PBE+D3(BJ) predicts that Ge$_3$Si$_3$N$_8$ (Pm) has a theoretical widest gap near the Fermi level of 3.351 eV and a theoretical gap between filled and empty levels of 3.351 eV.

HSE06@PBE predicts that Ge5Si3 (P3m1) has a theoretical widest gap near the Fermi level of 0.930 eV and a theoretical gap between filled and empty levels of 0.930 eV.